Crystal & Functional & Remark & n (λ = 1550 nm) \\
\hline
amorphous As$_{0.49}$Se$_{0.28}$S$_{0.23}$ & r²SCAN with HSE06's shift & a learned potential made the glass & 2.783 \\
amorphous Ag–Se (20 at.% Ag and 80 at.% Se) & r²SCAN with HSE06's shift & a learned potential made the glass & 3.518 \\
amorphous Ge$_{0.11}$Si$_{0.06}$Sb$_{0.17}$Te$_{0.66}$ & r²SCAN with HSE06's shift & a learned potential made the glass & 4.421 \\
amorphous Ge42As15Sb12Se31 & r²SCAN with HSE06's shift & a learned potential made the glass & 4.193 \\
amorphous As$_{0.08}$Se$_{0.87}$S$_{0.05}$ & r²SCAN with HSE06's shift & a learned potential made the glass & 2.602 \\
amorphous Ga$_{0.28}$Sb$_{0.27}$Te$_{0.39}$Se$_{0.06}$ & r²SCAN with HSE06's shift & a learned potential made the glass & 4.274 \\
amorphous Ge$_{0.15}$Te$_{0.08}$S$_{0.77}$ & r²SCAN with HSE06's shift & a learned potential made the glass & 2.197 \\
amorphous Sb$_{0.17}$Te$_{0.68}$S$_{0.15}$ & r²SCAN with HSE06's shift & a learned potential made the glass & 4.536 \\